| formula | space group | functional | bulk modulus K [GPa] |
|---|---|---|---|
| tetragonal V3Ti | P4/nmm | DFT (PBEsol) | 165 |
| tetragonal InNaGeSe4 | I-4 | r2SCAN meta-GGA | 20 |
| tetragonal Pd2LaGeSb | P4/nmm | r2SCAN+rVV10 | 115 |
| Ni2Se3 | P-31c | r2SCAN+rVV10 | 76 |
| monoclinic TiZrC | C2/m | r2SCAN meta-GGA | 128 |
| hexagonal Sn2Mo | P6222 | r2SCAN meta-GGA | 126 |
| Mn2Co4GaGe | R-3m | r2SCAN meta-GGA | 204 |
| monoclinic V3Si2O8 | P21/c | r2SCAN+U+rVV10 | 137 |